Calculated properties

[DFT-HSE06] triclinic Mg4In5Ga (space group P-1, triclinic), neutral indium vacancy (next to 1 Ga, 4 In and 7 Mg), 30 atoms/cell: density of states within about 0.4 eV of the Fermi level = 0.348 states/eV per atom
[DFT-HSE06] La2IrRhP2O2 (space group P-4m2), In substituting for Rh, 1 in 4: density of states within about 0.4 eV of the Fermi level = 0.290 states/eV per atom
[HSEsol] KNO2 (space group P21/c), (010) surface, 9.5 Å film: electron affinity = 2.01 eV
[DFT-r2SCAN] trigonal SrYAu2Zn2(11-20) surface (space group P-3m1, trigonal), film 9.1 angstroms in thickness: work function = 3.36 eV
[DFT (LDA)] Heusler MnCo2Si (space group Fm-3m, cubic), arsenic-for-silicon substitution, 1 out of 8: density of states within about 0.4 eV of the Fermi level = 0.556 states/eV per atom, spin polarisation near the Fermi level = 10.15 %, largest spin moment on one atom = 2.885 μB
[DFT-HSE06] CaYSe2 (space group R-3m): density of states within about 0.4 eV of the Fermi level = 0.319 states/eV per atom
[AM05] Cs2OsCl6 (space group Fm-3m), (110) surface, 10.8 Å film: work function = 4.91 eV
[r2SCAN+rVV10] hexagonal Mg2NiAl3 (space group P63/mmc, hexagonal): density of states within about 0.4 eV of the Fermi level = 0.292 states/eV per atom
[DFT-HSE06] triclinic Hg6SSe2Te3 (space group P1, triclinic), neutral tellurium vacancy (site 1 of 3), 36 atoms/cell: theoretical widest gap near the Fermi level = 0.551 eV, theoretical gap between filled and empty levels = 0.551 eV
[DFT-HSE06] hexagonal ScZnIn(11-20) surface (space group P63mc, hexagonal), film 8.9 angstroms in thickness: work function = 4.41 eV
[v2-sregTM] rhombohedral Y5N(11-20) surface (space group R-3m, rhombohedral), film 3.5 angstroms in thickness: work function = 2.98 eV
[DFT-r2SCAN] CrCo2Ga (space group P4/mmm): lattice constant a = 2.582 Å, lattice constant c = 6.637 Å
[DFT-PBEsol] monoclinic Ag5F6(010) surface (space group C2/m, monoclinic), film 4.9 angstroms in thickness: work function = 5.43 eV
[PET-OMat-S (machine-learned potential)] trigonal MgYAl4(10-10) surface (space group P-3m1, trigonal), film 9.5 angstroms in thickness: surface energy = 0.97 J/m2
[rigid-ion Morse (force field)] orthorhombic Li4SnO4 (space group Cmcm, orthorhombic): elastic Debye temperature = 480.6 K
[Hartree-Fock] monoclinic W2S3Se (space group Pc, monoclinic), neutral tungsten self-interstitial, 48 atoms/cell: theoretical gap between filled and empty levels = 4.325 eV
[PBEsol+DMFT] A15 Cr3Pt: largest lasting moment of a d shell in the paramagnet = 0.625 μB, largest instantaneous moment of a d shell = 2.150 μB
[DD-r2SCANH] monoclinic SrTeO3 (space group P21/c, monoclinic), gallium-for-tellurium substitution, 1 out of 8 (remark: doubtful): theoretical widest gap near the Fermi level = 3.415 eV
[r2SCAN+D3(BJ)] monoclinic Cu2BrCl3 (space group Pm, monoclinic): volume = 22.2 Å³/atom
[DFT-PBEsol] layered LiRhO2, neutral rhodium vacancy, 28 atoms/cell: net spin moment of the cell = 3 μB, largest spin moment on one atom = 0.270 μB
[DFT-HSE06] orthorhombic ScTiNi(001) surface (space group Pnma, orthorhombic), film 11.0 angstroms in thickness: density of states within about 0.2 eV of the Fermi level = 0.588 states/eV per atom
[mTASK] Ti8N4O (space group P-4m2): density of states within about 0.4 eV of the Fermi level = 0.526 states/eV per atom
[MACE-MPA-0 (machine-learned potential)] hexagonal Y5Ge3 (space group P63/mcm, hexagonal), platinum-for-germanium substitution, 1 out of 12: substitution energy = 0.05 eV
[DFT-r2SCAN] monoclinic Pd2SeS3 (space group P21, monoclinic): density of states within about 0.4 eV of the Fermi level = 0.126 states/eV per atom
[PBEsol+D3(BJ)] monoclinic La3SbO3 (space group C2/m, monoclinic): theoretical widest gap near the Fermi level = 0.645 eV, theoretical gap between filled and empty levels = 0.645 eV
[TM] monoclinic La2AgGa10 (space group C2/m, monoclinic), neutral gallium vacancy (site 3 of 4), 26 atoms/cell: density of states within about 0.4 eV of the Fermi level = 0.338 states/eV per atom
[DFT-HSE06] CsCoF3 (space group P63/mmc), (11-20) surface, 6.2 Å film (remark: doubtful: the cells may be in different spin or electronic states, so their differences needn't come from the stated change): surface energy = 0.17 J/m2
[r2SCAN+D3(BJ)-ATM] trigonal TiPt2Se3Te3 (space group P3m1, trigonal), neutral platinum vacancy (next to 3 Se and 3 Te), relative to the pure elements, supercell of 36 atoms (remark: doubtful: it includes the strain energy of another functional's geometry): formation energy = 2.84 eV
[HISS+SOC] tetragonal Au2Zn2In(100) surface (space group P4/mbm, tetragonal), film 11.7 angstroms in thickness: work function = 4.60 eV
[DFT-HSE06] monoclinic MnNiSe2S2 (space group Cm, monoclinic) (remark: doubtful): largest spin moment on one atom = 3.397 μB
[PET-OMat-S (machine-learned potential)] trigonal NbS (space group P-3m1, trigonal), manganese-for-niobium substitution, 1 out of 18: substitution energy = 0.76 eV
[DFT-HSE06] trigonal K2Hg2AsSb(11-20) surface (space group P3m1, trigonal), film 7.0 angstroms in thickness: theoretical smallest direct gap = 0.851 eV